C₂N₄Si (space group Pn3̄m) ((111)-plane biaxial strain: +2.4%) was studied in TASK, where its median optical transition energy equals 7.693 eV.
Within GAM, Ga2Al2NAs3 (space group P-4m2) is found to have a median optical transition energy of 4.465 eV.
PbSeSnTe (space group P4/nmm) ((001)-plane biaxial strain: -0.75%) was studied in TASK, where its median optical transition energy equals 2.238 eV.
As₂CsMg₃PZn (space group Pmm2) ((010)-plane biaxial strain: -1%) was studied in GAM, where its median optical transition energy equals 3.857 eV, its strain energy equals 1.317 meV atom⁻¹ and its average in-plane stress (σ_xx + σ_yy)/2 (tensile > 0) equals -0.726 GPa.
Within PBEsol, Mg₃BN₃ (magnesium boron nitride) (space group P4/mmm) is found to have a median optical transition energy of 6.261 eV.
Within r2SCAN+D3(BJ), AgC₄N₃ (silver tricyanomethanide) (space group Ima2) is found to have a median optical transition energy of 6.837 eV.
NaSSeY (space group R3m) (shear strain of +4.5% between the [0001] and [11̄00] directions) was studied in LDA, where its median optical transition energy equals 5.374 eV.
Within r²SCAN, As₂Ca₃CdN₂Zn₂ (space group Pm) is found to have a median optical transition energy of 3.857 eV.
N₆Sr (space group P2₁/m) (+1% strain applied along the [100] axis) was studied in PBEsol, where its median optical transition energy equals 5.688 eV, its strain energy equals 0.200 meV atom⁻¹ and its uniaxial stress σ (positive in tension) equals 0.637 GPa.
BaZrO₃ (barium zirconate) (space group I4/mcm) was studied in optPBE-vdW, where its median optical transition energy equals 7.972 eV.
Within HSE06+D3(BJ), Hg4Se3S (space group Cm) is found to have a median optical transition energy of 5.082 eV.
O₄PRb₂Tl (space group Imm2) (same cell size and shape as K₂TlPO₄) was studied in G0W0+BSE, where its median optical transition energy equals 9.195 eV.
Within PBEsol, BiSc3O6 (space group R-3) is found to have a median optical transition energy of 6.537 eV.
Ba₄Bi₃LiO₁₂ (space group Im3̄m) was studied in r²SCAN, where its median optical transition energy equals 7.126 eV.
Within r²SCAN, CaAgSb (space group Pnma) (+0.5% biaxial strain in the (001) plane) is found to have a median optical transition energy of 2.919 eV, a strain energy of 0.298 meV atom⁻¹ and an average in-plane stress (σ_xx + σ_yy)/2 (tensile > 0) of 0.417 GPa.
Within PBEsol, thortveitite-type scandium pyrogermanate is found to have a median optical transition energy of 8.471 eV.
CaMoO₄ (calcium molybdate) (space group P4/nbm) was studied in MS-PBEl, where its median optical transition energy equals 7.529 eV.
Within PBEsol, Be6CdHgSe8 (space group F-43m) (on the lattice of Be6CdHgS8) is found to have a median optical transition energy of 6.050 eV.
Within r²SCAN, α-quartz silica (shear strain of +1.2% between the [112̄0] and [0001] directions) is found to have a median optical transition energy of 14.30 eV, a strain energy of 0.353 meV atom⁻¹ and a shear stress τ of 0.718 GPa.
Within r²SCAN, LaMg₂O₆Ta (space group R3̄) (2.5 GPa) is found to have a median optical transition energy of 8.957 eV.
Within TASK, AgBaO₄P (space group P4̄2c) is found to have a median optical transition energy of 13.23 eV.
Within BEEF-vdW, SeTe₇Zn₈ (space group Pmm2) (shear strain of +1.2% between the [100] and [001] directions) is found to have a median optical transition energy of 4.461 eV.
Ba₃In₂O₆ (space group I4/mmm) ((001)-plane biaxial strain: -2.4%) was studied in PBEsol, where its median optical transition energy equals 7.570 eV, its strain energy equals 13.90 meV atom⁻¹ and its average in-plane stress (σ_xx + σ_yy)/2 (tensile > 0) equals -5.419 GPa.
Within r²SCAN, Ge₂S₃Te (space group C2) (-0.5% strain applied along the [010] axis) is found to have a median optical transition energy of 5.207 eV, a strain energy of 0.092 meV atom⁻¹ and a uniaxial stress σ (positive in tension) of -0.126 GPa.
Within PBEsol, Li2HgSiSSe3 (space group Cm) is found to have a median optical transition energy of 4.980 eV.
Cd₂Se₂TeZn (space group P3m1) was studied in HSE06+BSE, where its median optical transition energy equals 4.244 eV.
Bi₂Ge₂S₇ (space group C2/m) was studied in PBEsol, where its median optical transition energy equals 2.970 eV.
Within HSE06+BSE, BiInO₃ (bismuth indate) (space group Pna2₁) is found to have a median optical transition energy of 5.904 eV.
BaAgAlF6 (space group P312) was studied in mTASK, where its median optical transition energy equals 20.33 eV.
Within PBEsol, GeRhS (space group P2₁/c) (same cell size and shape as RhSnS) is found to have a median optical transition energy of 1.764 eV.
AlO₆Pb₂Ta (space group P4/mmm) (same cell size and shape as Pb₂FeTaO₆) was studied in MS2, where its median optical transition energy equals 6.033 eV.
epsilon-bismuth oxide (space group Pccn) was studied in PBEsol, where its median optical transition energy equals 5.657 eV.